DFT results

According to PBEsol ΔSCF on r²SCAN+rVV10 geometries, a C atom (in C4F5; bonded to F and 2 C, and to Ru of the surface; one of 2 alike) of reacted hexafluorobutadiene (split into F (on Ru) and C4F5 (on O and Ru)) on (2×2)-O/Ru(0001) (0.25 ML, hcp hollow) (coverage 0.99 per nm²) (remark: not checked against measurements; other products may be lower) has a core-level C 1s binding-energy shift (relative to C bonded to 2 C and F in gaseous C4F6, after adding the adsorbate-free surface's work function) of -3.24 eV.

At the PBEsol on rescaled r²SCAN geometries level, the V_Al–Cl complex in cubic RuAl (ruthenium aluminide) (space group Pm-3m, #221) (Cl next to 8 Ru and 6 Al) (remark: not checked against measurements; the lone vacancy reconstructs, with one Ru atom moved from its own site to a site of Al) shows a binding energy of interstitial Cl to the vacancy (positive if they attract, without zero-point energy) of 4.41 eV and a binding energy of interstitial Cl to the vacancy (positive if they attract, with zero-point energy from r2SCAN) of 4.45 eV.

According to transition-state theory on r²SCAN+rVV10, one CH4 molecule in amorphous SiO2 with one OH group to six Si (modelled as Si36O75H6) (at one cell's bottleneck, in a ring of 12 Si and 12 O atoms, centred 2.35 Å from the nearest atom of the undisturbed glass, closest contact H to O 2.11 Å) (remark: not checked against measurements; the glass is a bond-switching model; uncertain by an order of magnitude or more; a real film may be far more permeable) has a log10 of the permeability in mol/(m s Pa) (that cell's, dilute gas, 25 °C) of -27.0, a log10 of the permeability in mol/(m s Pa) (that cell's, dilute gas, 200 °C) of -22.5 and a log10 of the permeability in mol/(m s Pa) (that cell's, dilute gas, 400 °C) of -20.1.

According to HSE06 on r²SCAN geometries, an O atom (bonded to 1 Ga and 2 Zn; 1.58 Å from the defect) at interstitial H (charge -1; as a hydroxyl; nearest metals Zn at 2.4 Å, Ga at 2.4 Å, Zn at 2.4 Å, Zn at 2.7 Å and Zn at 2.7 Å) in Ga-Zn-O in the amorphous phase (Ga:Zn at. ratio 1:2) (remark: such values missed their lab check; a learned potential made the glass; metals trap two of the electrons, and in HSE06 such forms are almost never as stable as charge +1) has a quadrupole coupling C_Q of ¹⁷O of 3.74 MHz.

At the r²SCAN+rVV10//rev-vdW-DF2 level, the dissociation of adsorbed CH3CO into adsorbed CH2CO and H on Ir(111) (remark: not checked against measurements) shows a reaction energy (each species adsorbed separately) of 0.11 eV.

At the r2SCAN level, a substitutional Ag dopant in Rh (metallic rhodium) (remark: the same calculation in PBEsol missed its lab check) shows a relaxation volume of 3.1 Å³, a slope of the formation energy with tensile biaxial strain in the (111) plane of -80 meV/% and a slope of the formation energy with tensile strain under uniaxial stress along [100] of -21 meV/%.

At the r2SCAN level, B20 rhodium silicide (remark: not checked against measurements) shows a share of the Fermi surface area (closed hole pockets) of 51 % and a share of the Fermi surface area (closed electron pockets) of 48 %.

According to HSE06//r²SCAN+rVV10, initially adsorbate-free monoclinic HfO2(001) (restructured, HBr uptake of 5.7 molecules nm⁻²) (1.05 nm² cell) (remark: a rebuilt layer, which a real surface needn't reach) has a highest occupied level of the slab's upper half (relative to vacuum) of -8.00 eV and a lowest unoccupied level of the slab's upper half (relative to vacuum) of -2.89 eV.

According to HSE06, polar orthorhombic (Pca21) Hf0.5Zr0.5O2 with Sc on 12.5% of the cation sites and compensating vacancies on 3.12% of the O sites (stress-free, one quasi-random Hf14Zr14Sc4O62 cell, single domain, axis 1 the long one and 3 along the polarization as counted from fluorite) (remark: not checked against measurements) has an elastic constant C44 of 74 GPa, an elastic constant C55 of 54 GPa and an elastic constant C66 of 91 GPa.

At the r2SCAN level, the Σ3 (111)[1-10] symmetric tilt grain boundary in bcc Mo (pulled along its normal at 0 K with the lateral lattice held, 30-site bicrystal 4.5 Å across at its narrowest with boundaries 14 Å apart, 520 eV cutoff, strain counted from the clean bicrystal's length, tension positive) shows a normal stress (at 0% strain) of -0.2 GPa, a normal stress (at 3% strain) of 8.6 GPa, a normal stress (at 6% strain) of 16.3 GPa, a normal stress (at 9% strain) of 22.5 GPa, a normal stress (at 12% strain) of 27.7 GPa and a normal stress (at 15% strain) of 31.8 GPa.

At the HSE06 level, a substitutional Pd dopant in Si (silicon) (charge +1, spin 1/2, about C3v symmetry, nucleus: Si with 4 Si at 2.35 to 2.36 Å, 3.76 Å from the atom with the most spin, mean of 3 alike) shows a net spin on the atom (in its Voronoi cell) of 0.032 electrons, a net s spin on the atom (in its PAW sphere) of 0.002 electrons, a net p spin on the atom (in its PAW sphere) of 0.013 electrons and a net d spin on the atom (in its PAW sphere) of 0.001 electrons.

According to r²SCAN on r²SCAN+rVV10 geometries, a B atom (bonded to 3 H, and to O of the surface) of intact adsorbed BH3 on α-cristobalite SiO2(101) with 4.9 single silanols per nm² (coverage 0.61 per nm²) has a Bader charge of B (ground state) of 1.88 e, a Bader charge of B (with the core hole, counting its charge) of 0.26 e and an adsorbate's gain of Bader electrons with the core hole (which overstates the charge transfer) of 0.33.

According to r2SCAN, Pt2CdZn (space group P4/mmm) (remark: not checked against measurements) has a squared Drude plasma energy (along a) of 45.2 eV² and a squared Drude plasma energy (along c) of 64.0 eV².

According to ωB97M-V//ωB97X-D3(BJ), the gas-phase DEA reaction SeO2Br + e⁻ → SeO2 + Br⁻ (remark: not checked against measurements) has a thermochemical threshold energy at 0 K of -3.15 eV.

At the r²SCAN+rVV10 level, free-standing GaTe monolayer with Sb at the Ga site (remark: such values missed their lab check) shows a transition level above valence band (+2/+1) of -0.24 eV, a transition level below conduction band (+2/+1) of 2.09 eV, a transition level relative to the vacuum level (+2/+1) of -5.78 eV, a transition level above valence band (+1/0) of 0.41 eV, a transition level below conduction band (+1/0) of 1.44 eV and a transition level relative to the vacuum level (+1/0) of -5.13 eV.

At the ωB97M-V//ωB97X-D3(BJ) level, dissociative attachment (e + SiS → Si + S⁻, gas phase) (remark: not checked against measurements) shows a thermochemical threshold energy at 0 K of 4.26 eV.